DFT results

Task: estimate the PBEsol result for the band of the Si-O stretch of OH bonded to Si (mixed with the bend of OH bonded to Si; the lower in wavenumber of 2 such; one mode per cell) at the reacting site after the step O-HfCl3* + H2O → O-HfCl2(OH)* + HCl (earlier: HfCl4 binds at O-H and loses Cl as HCl) on α-cristobalite SiO2(101) with 4.9 single silanols per nm² (1.6 nm² cell) (remark: not checked against measurements; the product may have lower forms).
Answer: absolute IR intensity A per cell (E-field perpendicular to the surface) 34 km/mol

Task: estimate the PBEsol result for the band of the antisymmetric Ge-Cl stretch of Cl bonded to Ge (2 modes per cell) at the reacting site after the step GeCl4(g) → GeCl3* + Cl* (at two bonded surface atoms (bare Si and bare Si)) on otherwise H-covered Si(110) (1.3 nm² cell) (remark: not checked against measurements; the product may have lower forms).
Answer: absolute IR intensity A per cell (E-field perpendicular to the surface) 3.4 km/mol